Computed values

Crystal & Symmetry & Theory & Inverse range of the dielectric screening [Å⁻¹] \\
\hline
Al$_{2}$C$_{3}$N$_{6}$ & R$\bar{3}$c, #167 & a fit to the RPA's screening (on r²SCAN's bands) & 1.38 \\
S$_{6}$ScY$_{3}$ & R$\bar{3}$, #148 & a fit to the RPA's screening (on r²SCAN's bands) & 1.26 \\
O$_{7}$PbTi$_{3}$ & P2$_{1}$/m, #11 & a fit to the RPA's screening (on r²SCAN's bands) & 1.38 \\
ZnAs2 & P21/c & a fit to the RPA's screening (on r²SCAN's bands) & 1.19 \\
Hg$_{2}$Te$_{3}$Zn & Cc, #9 & a fit to the RPA's screening (on r²SCAN's bands) & 1.14 \\
tetragonal lanthanum oxide fluoride & - & a fit to the RPA's screening (on r²SCAN's bands) & 1.41 \\
BaFSbSe$_{2}$ & P$\bar{1}$, #2 & a fit to the RPA's screening (on r²SCAN's bands) & 1.20 \\
Cu2InBSe4 & I-4 & a fit to the RPA's screening (on r²SCAN's bands) & 1.25 \\
GeO$_{8}$Ti$_{3}$ & P2/m, #10 & a fit to the RPA's screening (on r²SCAN's bands) & 1.46 \\
Cd3ZnS4 & P-43m & a fit to the RPA's screening (on r²SCAN's bands) & 1.24 \\
thallium(I) metavanadate & Pbcm, #57 & a fit to the RPA's screening (on r²SCAN's bands) & 1.28 \\
Lu3AlO6 & R-3 & a fit to the RPA's screening (on r²SCAN's bands) & 1.46 \\